NbSi$_{4}$C$_{5}$ (P3m1) | DFT (PBEsol) | heat of formation -0.1 eV atom⁻¹
K2NiFeF7 (Imma) | PBE+U | heat of formation -2.8 eV atom⁻¹
AlScIn$_{2}$N$_{4}$ (Pm) | PET-OMat-S (machine-learned potential) | heat of formation -0.7 eV atom⁻¹
CdHg2Te3 (C222) | MACE-MPA-0 (machine-learned potential) | heat of formation -0.3 eV atom⁻¹
AlScBN$_{3}$ (P3m1) | MACE-MPA-0 (machine-learned potential) | heat of formation -1.0 eV atom⁻¹
MoW$_{2}$Nb$_{2}$S$_{10}$, freestanding sheet | r²SCAN+SOC (remark: doubtful: it includes the strain energy of another functional's geometry) | heat of formation -1.0 eV atom⁻¹
TaHf$_{2}$IrO$_{8}$ (Cmm2) | DFT (LDA) | heat of formation -3.0 eV atom⁻¹
GeSc$_{4}$Te$_{7}$ (P$\bar{3}$m1) | rev-vdW-DF2 | heat of formation -1.0 eV atom⁻¹
ZrTaC2 (P4/mmm) | rSCAN | heat of formation -0.9 eV atom⁻¹
SnC (P63mc) | MS2 (remark: doubtful: it includes the strain energy of another functional's geometry) | heat of formation 0.7 eV atom⁻¹
Zn$_{2}$Ca (Imma) | DFT (PBEsol) | heat of formation -0.3 eV atom⁻¹; vs measured: formation enthalpy -22.5 kcal/mol (298 K)
Ga$_{4}$Sb$_{3}$Bi (P$\bar{4}$m2) | SevenNet-0+D3(BJ) (machine-learned potential) | heat of formation 0.0 eV atom⁻¹